## Zn grown pseudomorphically on Nb(110), 1 monolayer
r2SCAN+rVV10 results
work function Φ: 4.49 eV
nearest-neighbour distance between first-layer atoms and substrate Nb atoms: 2.71 Å
average Bader charge of the first-layer atoms: -0.23 e
absolute Hirshfeld spin moment per atom of the top layer: 0.00 μ_B

## Si-terminated C54-TiSi$_2$(111) with an adlayer of CO, 1.36 nm² cell
rev-vdW-DF2 results
work function Φ at 0.7 nm⁻²: 4.83 eV
mean atoms-in-molecules (Bader) net charge per adsorbate at 0.7 per square nanometre: -0.44 e
work function Φ at 2.2 nm⁻²: 5.05 eV
mean atoms-in-molecules (Bader) net charge per adsorbate at 2.2 per square nanometre: -0.43 e
work function Φ at 4.4 nm⁻²: 5.29 eV
mean atoms-in-molecules (Bader) net charge per adsorbate at 4.4 per square nanometre: -0.41 e

## monoclinic zirconium dioxide, vacancy on the zirconium sublattice, net spin 0 μB at charge 0 and 1 μB at charge -1
HSE06 results
(0/−) acceptor level above the valence band: 1.99 eV
(0/−) acceptor level below the conduction band: 3.30 eV

## gaseous NbO(OH)3⁺, doublet, cation of: trihydroxooxoniobium
ωB97X-D3(BJ) results
smallest niobium–oxygen internuclear separation (central atom to ligand): 1.811 Å
longest center-to-ligand Nb–O distance: 1.891 Å
smallest angle between two Nb–O bonds at the same Nb atom: 105 deg
θ$_{max}$(O–Nb–O): 115 deg

## low-density a-InGaZnO$_4$ (ρ = 5.53 g/cm³), In atom (bonded to 5 O at 2.06 to 2.29 Å), defect-free, quenched sample 6
HSE06 on r2SCAN geometries results
remark: such values missed their lab check, which had only other elements; a learned potential made the glass
¹¹⁵In quadrupole coupling C_Q (eQV_zz/h): 230 MHz

## bare W(110) versus methylated amorphous SiO2 (a model of SiOCH), with 2.8 Si-CH3 and 1.4 OH per nm², initial uptake of WCl5 with no inhibitor, precursor at 10 Pa
transition-state theory on r2SCAN+rVV10 (no better than guessing on published processes) results
remark: this method missed its lab check on sticking probabilities; first steps on ideal surfaces, not a film's selectivity; one patch of a glass that a learned potential made; the slab may have a lower form; this approach missed its lab check on selectivity; uptake on W(110) may be too high
base-10 logarithm of the uptake rate on W(110) relative to SiOCH at 250 °C: 2.3
base-10 logarithm of the uptake rate on W(110) relative to SiOCH at 400 °C: 2.9
base-10 logarithm of the uptake rate on W(110) relative to SiOCH at 550 °C: 3.2

## N at the Σ3 (112)[1-10] symmetric tilt grain boundary in fcc Rh, one solute atom per 0.71 nm²
r2SCAN results
remark: only its sign was checked against measurements
Rice-Wang change in work of separation per solute atom, solute at its most stable site on either fracture surface (negative if embrittling): -1.64 eV
change in work of separation per area, solute in the most favourable surface site on either side of the fracture: -0.37 J m-2

## clean cubic TaN(100) in a distorted geometry, surface Ta atom (bonded to H and 5 N; 0.5 Å below the adsorbate-free surface's top heavy atom) beside reacted H2S (split into SH (on Ta) and H (on Ta)), coverage 0.65 per nm²
PBEsol ΔSCF on r2SCAN+rVV10 geometries results
remark: its lab check passed, but had no case like this; the thin slab distorts; the surface is metastable, as it has a lower form; the slab is probably too thin, so it may be 0.4 eV off; its calibration, in a metal, may not carry over; other products may be lower
binding energy of the Ta 4f7/2 photoemission line (zero at the Fermi level, calibrated using one measured line): 23.60 eV

## LuOs2 (P63/mmc), (0001) top surface, current in that plane and perpendicular to [11-20], single crystal with fully diffuse surfaces
r2SCAN + a Boltzmann size-effect model results
remark: not checked against measurements; its bulk resistivity comes from a calculation that missed its lab check; the mean free path is too short for Boltzmann transport to be reliable
line resistivity at 295 K (5 nm CD, aspect ratio 1): 147 micro-ohm cm
line resistivity at 295 K (10 nm CD, aspect ratio 1): 131 micro-ohm cm
line resistivity at 295 K (20 nm CD, aspect ratio 1): 124 micro-ohm cm

## dissociation of an isolated SiH(NiPr$_2$) molecule into Si(NiPr$_2$) and H⁻ upon capture of a free electron
r2SCAN-D4//ωB97X-D3(BJ) results
remark: not checked against measurements
thermodynamic energy threshold E$_{thr}$ at 0 K: 2.39 eV

## gaseous CF3CH=CHF⁻, doublet, anion of: (E)-1,3,3,3-tetrafluoropropene
ωB97X-D3(BJ) results
remark: the ion is at best metastable
maximum Hirshfeld N$_α$ − N$_β$ on one F atom: 0.08
lowest CH group spin population (Hirshfeld): 0.24
highest Hirshfeld spin population on one CH group: 0.56
spin population (Hirshfeld) on the C atom with no C–H bond: 0.07

## first transition state in the aqueous oxidation of the Ge-Si bond of GeH(GeH3)(SiH3)-SiH3 (a cluster model of SiGe) by HO2⁻, 3 further explicit waters, etchant at 1 mol/L, multistep oxidation; at this point: Si-O forms
B3LYP-D4/C-PCM results
r(Ge–Si_leaving): 2.384 Å
imaginary frequency (absolute value): 47 cm-1

## surface reaction Mo(NH)(OH)(ads) → Mo(OH)N(ads) + H(ads) on the Mo/N-terminated (001) plane of β-Mo$_2$N
optB88-vdW//rev-vdW-DF2 results
remark: this method puts whole depositions too far uphill
ΔE$_{rxn}$ (species adsorbed separately): 0.24 eV

## the gas-phase reaction AlEt3 + H2S → AlEt2(SH) + C2H6
CCSD(T)//PBE0-D3(BJ) results
remark: not checked against measurements
reaction enthalpy change, ΔH$_{rxn}$ (298 K): -133.7 kJ mol⁻¹

## amorphous gallium-zinc oxide (1:2 Ga:Zn), Zn atom (with a share of the trapped electrons; neighbours O at 1.95, 1.99 and 2.17 Å; nearest metal Zn at 2.49 Å; 1.84 Å from the defect) at an O vacancy (charge 0; the missing O was bonded to 4 Zn; nearest metals Zn at 1.5 Å, Zn at 1.5 Å, Zn at 1.8 Å, Ga at 2.9 Å and Zn at 3.0 Å)
r2SCAN ΔSCF results
remark: not checked against measurements; a learned potential made the glass
zinc 2p core-level binding energy minus its mean value in the film without defects: -0.34 eV

## bare Co(0001), ordered monolayer of the thiol C8H18S (R-SH → RS* + ½ H2, R = octyl)
optB88-vdW on rev-vdW-DF2 geometries results
remark: this kind of calculation missed its lab check
most favourable monolayer density in terms of energy per molecule (of 3.81, 4.76 and 5.44): 5.44 molecules/nm²

## gaseous BH2(NiPr2)
PBE0-D3(BJ) results
dipole moment μ: 2.02 D
HOMO level: -7.23 eV
calculated HOMO/LUMO gap, ΔE$_H$-L: 7.02 eV
E$_{ZPVE}$: 572.6 kJ mol⁻¹
standard molar entropy at 298 K: 399 J/(mol K)
ω of the strongest IR band (harmonic): 3131 cm-1

## O vacancy (V_O) in an MIM stack of amorphous Al$_2$O$_3$ with TaN(001) electrodes, 4.8 more O atoms/nm², 2.0 Å from the electrode's outer plane at interface 2, at a site bonded to 1 Al + 1 Ta, 8.0×10¹³ per cm²
r2SCAN results
remark: one site in one model; only metastable here
change in the electrode's Bader electron count caused by the defect: 0.67
d$_{min}$(Al–Ta) across the vacancy: 3.44 Å

## OH-covered (0001) face of α-Al$_2$O$_3$ bearing 15.3 bridging OH groups per square nanometre, ordered monolayer of the aminosilane C12H29NSi (O-H* + R-SiMe2(NMe2) → O-SiMe2R* + HNMe2, R = octyl), 2.04 molecules per nm², 2 per cell
rev-vdW-DF2 results
remark: not checked against measurements
reaction energy per molecule relative to the uncoated surface and gas-phase molecules (negative = favorable): -0.76 eV
monolayer formation energy per unit area from the uncoated surface and the gas (negative if favourable): -1.6 eV/nm²

## MoOI adsorbed on Mo/Si-terminated tetragonal MoSi2(110)
rev-vdW-DF2 results
adsorption-induced change in zero-point energy: 0.05 eV
net Bader charge of the adsorbate: -0.68 e
ΔΦ$_{ads}$ at an area of 1.25 nm² per adsorbate: 0.07 eV
harmonic ν$_{max}$ of the adsorbate: 725 cm-1

## gas-phase reaction SiH3(NEt2) → SiH2 + HNEt2
ωB97M-V//PBE0-D3(BJ) results
remark: not checked against measurements
single-step barrier height in enthalpy at 298 K: 272.5 kJ mol⁻¹
Gibbs free energy of activation at 298 K and 1 bar (one step): 274 kJ mol⁻¹
Gibbs free energy of activation at 500 K and 1 bar (one step): 274 kJ mol⁻¹
Gibbs free energy of activation at 700 K and 1 bar (one step): 274 kJ mol⁻¹

## RuAl(110)/Pca2_1-Hf$_{0.5}$Zr$_{0.5}$O$_2$(001)/RuAl(110) heterostructure under short-circuit boundary conditions, 6 cation planes thick, ordered alloy, CsCl-type RuAl strained to fit the film, abrupt single-domain model, polarization counted from cubic fluorite
r2SCAN+rVV10 results
remark: not checked against measurements; the film is so thin that its interfaces distort its middle
out-of-plane polarization ratio P$_{mid}$-film/P$_{bulk}$: 100 %

## HfPtSi (Pnma, orthorhombic), r2SCAN structure, axes b < a < c
HSE06 + Boltzmann transport with a constant relaxation time results
remark: the same calculation in r2SCAN missed its lab check on Hall coefficients for a constant mean free path; its Fermi surface is small, so slight doping could change this greatly; the mean Hall coefficient's sign depends on the scattering that is assumed
ordinary R$_H$ (B ∥ a, B → 0, 295 K): -89.8 ×10⁻¹⁰ m³/C
ordinary low-field Hall coefficient R$_H$ for B ∥ b at 295 K (negative for electrons): 64.6 ×10⁻¹⁰ m³/C
ordinary Hall coefficient R$_0$ in the low-field limit (T = 295 K, H ∥ c, negative for electrons): 35.7 ×10⁻¹⁰ m³/C
ordinary R$_H$ at 295 K (low-field limit, directional average, negative if electron-like): 3.50 ×10⁻¹⁰ m³/C

## amorphous SiOCN network in which 11% of the atoms are hydrogen (simulation cell Si$_{40}$O$_{40}$N$_{18}$C$_{10}$H$_{14}$), one H2 molecule, at one cell's bottleneck, in a ring of 8 Si, 2 C, 1 N and 5 O atoms, centred 2.1 Å from the nearest atom of the undisturbed glass, closest contact H to O 2.16 Å, at the transition state
r2SCAN+rVV10 results
remark: the glass is a bond-switching model
sum of the net Bader charges of the molecule's atoms: -0.01 e
guest molecule bond length: 0.743 Å
largest shift in position of a host atom: 0.90 Å
glass deformation energy E$_{def}$: 0.17 eV

## transfer of one chlorine atom from Si$_2$Cl$_6$* to the surface, leaving SiCl$_2$SiCl$_3$*, on Ni/Si-terminated NiSi(111) with Si preadsorbed at an areal density of 2.6 nm⁻², 1.16 nm² cell
optB88-vdW//rev-vdW-DF2 results
remark: the same calculation in rev-vdW-DF2 missed its lab check on clean surfaces' barriers; it binds differently on the clean surface
coverage-induced shift of the transition-state energy from its clean-surface value, both relative to the gas phase: -0.03 eV

## gas-phase reaction SiH3N(C(CH3)(NCH(CH3)2))(CH(CH3)2) → CH3CH(CH3)NC(CH3)NC(CH3)CH3 + SiH4
RPBE//PBE0-D3(BJ) results
remark: not checked against measurements
molar enthalpy of reaction at 298 K: 76.7 kJ mol⁻¹

## Si–C bond-breaking reaction of Si(CH$_2$SiH$_3$)F$_2$-CH$_2$SiH$_3$ (a cluster modeling SiC or SiCO) with F⁻ in water, 3 further explicit waters, etchant at 1 mol/L, associative path
PBE0-D3(BJ)/SMD//B3LYP-D4 results
remark: this method missed its lab check
G$_{rel}$ of the reactant complex (RC) at 25 °C, with the infinitely separated reactants set to zero: 32.1 kJ mol⁻¹
G$_{rel}$ of the 1st TS (forming Si–F bond, 25 °C, zero at separated reactants): 41.4 kJ mol⁻¹
Gibbs free energy of the intermediate (adduct) relative to the separated reactants at 25 °C: 27.0 kJ mol⁻¹
Gibbs energy of the second transition state relative to the separated reactants (Si-O forms, Si-C breaks and H transfer, 25 °C): 166.3 kJ/mol
Gibbs free energy of the product complex relative to the separated reactants at 25 °C: -60.7 kJ mol⁻¹

## w-Al$_{0.67}$Sc$_{0.33}$N(0001) capacitor (W(110) electrodes, shorted, V = 0), 6 cation planes thick, ordered alloy with zigzag chains of the rarer cation, bcc W strained to fit the film, abrupt single-domain model
LDA on r2SCAN+rVV10 geometries results
remark: the same calculation in r2SCAN+rVV10 missed its lab check; the film is so thin that its interfaces distort its middle; includes any change in the interface's bonding
switching-induced shift of the electron injection barrier (P away from minus toward the electrode): -0.55 eV

## H-covered diamond(001)-2×1, neutral N atom on C's site, 1.01 nm² cell
HSE06-D3(BJ)//r2SCAN+rVV10 results
remark: r2SCAN+rVV10 missed its lab check; a carrier lies partly on the slab's underside
segregation energy from the ninth to the sixth atomic layer, negative if favourable: 0.15 eV
segregation energy from the ninth atomic layer to the top atomic layer, with that site's H gone to the gas as ½ H2 (negative if favourable): -2.71 eV

## GaAs (F-43m) with Cd replacing 1.56% of the Ga atoms (3.4×10²⁰ cm⁻³), periodic array of neutral dopants, at the undoped r2SCAN lattice, no spin-orbit coupling
r2SCAN results
remark: not checked against measurements
E$_{VBM}$ − E$_F$ (pristine host, rigid bands, equal hole concentration): 0.143 eV
rigid-band DOS at E$_F$ of the host at the same p-type carrier concentration: 3.7e+21 per eV per cm³

## gaseous SnEt3Cl, name: chlorotriethyltin
ωB97X-D3(BJ) results
zero point energy (ZPE): 5.381 eV

## gas-phase dissociative electron attachment e⁻ + BF3(py) → BF2(py)⁻ + F, py: pyridine
PBE0-D3(BJ)//ωB97X-D3(BJ) results
remark: not checked against measurements
thermodynamic energy threshold E$_{thr}$ at 0 K: 5.18 eV